Calculated properties

PBE gives the CoPtGeSi(001) surface (P2<sub>1</sub>) (11.0-Å-thick slab) an average DOS within approximately ±0.2 eV of the Fermi level of 0.439 states/eV per atom. PBEsol predicts that VTaO<sub>4</sub> (I-4m2) has a V/N of 12.1 Å³/atom. vdW-DF-C09 predicts that ordered Hf<sub>0.5</sub>Zr<sub>0.5</sub>O<sub>2</sub> (Pban) has a calculated bandgap energy of 4.17 eV. PBEsol predicts that tetragonal ZrOS (P4/nmm) has a calculated bandgap energy of 0.71 eV. PBE predicts that a neutral Ti interstitial (Ti<sub>i</sub>) in tetragonal barium titanium oxide (P4mm) (biaxially strained by -1% in the (001) plane, cell of 40 atoms) has a largest local spin magnetic moment μ<sub>spin</sub> of 0.773 μB. PBEsol gives the corundum-type indium sesquioxide(0001) surface (R-3c) (9.7-Å-thick slab) an ionisation energy of 6.59 eV. In experiments on In2O3 (Ia-3), the ionisation energy is 8.15 eV. PBEsol predicts that a neutral N vacancy (VN) (next to 3 Ga and 1 In) in InGaAlN<sub>3</sub> (P3m1) (24 atoms per supercell, pure elements as reference) has a defect formation enthalpy ΔH<sub>f</sub> of 2.81 eV. PBE gives a Bi atom occupying a Ge lattice site (BiGe) (next to 2 Ge and 2 Si) in ordered Si<sub>0.5</sub>Ge<sub>0.375</sub>Sn<sub>0.125</sub> (Pm) (Bi doping level: 8.33%) an a of 6.673 angstrom, a lattice constant b of 4.068 angstrom, a lattice parameter c of 7.055 angstrom, a ⟨d<sub>NN</sub>⟩ (dopant site, 4-fold coordination) of 2.717 angstrom and a change in cell volume per atom of 2.267 %.